With r2SCAN+U+rVV10, we obtain for Fe$_{2}$AuBr$_{8}$ in No. 12 a cell volume per atom of 30.1 Å³ per atom.

Calculations on Sc$_{4}$AuGa$_{3}$ in No. 123 with DFT-r2SCAN yield an unscreened Drude plasma frequency ħω_p of 3.21 eV, a minimum unscreened plasma energy over polarizations of 2.09 eV, a lowest volume plasmon energy E$_{p}$ of 13.73 eV, a localised surface plasmon Q factor (−ε$_{1}$/ε$_{2}$) for 633 nm light of 0.11, a solar absorptance α$_{s}$ (opaque) of 41 % and a visible transmittance T$_{vis}$ at a film thickness of 10 nm of 23 %.

With DFT-r2SCAN, we obtain for Sc$_{2}$Rh$_{3}$Sn in No. 164 a cell volume per atom of 16.5 Å³ per atom.

Calculations on MgHfCuIn in No. 99 with DFT-r2SCAN yield an interband part of Im ε(ω) at a photon energy of 0.5 eV of 55, an interband part of Im ε(ω) at a photon energy of 0.75 eV of 55, an interband part of Im ε(ω) at a photon energy of 1 eV of 37, an interband part of Im ε(ω) at a photon energy of 1.25 eV of 25, an interband part of Im ε(ω) at a photon energy of 1.5 eV of 18 and an interband part of Im ε(ω) at a photon energy of 2 eV of 21.

Calculations on CeCuGe$_{2}$ in No. 63 with DFT-r2SCAN yield a density ρ of 7.40 g cm⁻³.

Calculations on C$_{13}$H$_{9}$BrOS in No. 4 with r2SCAN+rVV10 yield an electron density-of-states effective mass of 2.3 m_e, a 300 K effective density of conduction-band states N$_{C}$ of 8.7e+19 per cm³, an energy separation to the next conduction band of 0.09 eV, a hole eff. mass of 4.9 m_e, a m$_{h}$* (DOS) of 7.6 m_e and an effective density of states for holes at room temperature of 5.2e+20 per cm³.

With r2SCAN+rVV10, we obtain for BaSn$_{2}$Te$_{4}$ in No. 97 an optical reflectivity R at 450 nm of 30 %, an optical reflectivity R at 550 nm of 37 %, an optical reflectivity R at 633 nm of 39 % and an optical reflectivity R at 650 nm of 39 %.

With DFT-r2SCAN, we obtain for Li5Mg2Ag5 in C2/m an optical reflectivity R at 450 nm of 70 %, an optical reflectivity R at 550 nm of 83 %, an optical reflectivity R at 633 nm of 87 % and an optical reflectivity R at 650 nm of 88 %.